Computed values

## low-density amorphous structure of InGaZnO4 at 5.53 grams per cubic centimetre, In atom (neighbours O at 2.07, 2.14, 2.17 and 2.30 Å; H at 1.82 Å; nearest metal Ga at 2.96 Å; 1.82 Å from the defect) at an O vacancy holding one H (charge +1; as H on metal; the missing O was bonded to 2 In and 1 Ga; nearest metals In at 2.1 Å, In at 2.2 Å, Ga at 2.9 Å, Zn at 3.8 Å and Zn at 4.1 Å)
r2SCAN results
remark: such values missed their lab check, which had only other elements; a learned potential made the glass
¹¹⁵In C_Q: 292 MHz
quadrupole asymmetry parameter η: 0.09